Computed values

3C-silicon carbide (F4̄3m), strontium atom occupying a carbon lattice site / r²SCAN / Bader charge of the Sr atom in charge state +4: 1.45 e / Bader charge of the Sr atom in charge state +3: 1.44 e / Bader charge of the Sr atom in charge state +2: 1.20 e / Bader charge of the Sr atom in charge state +1: 1.14 e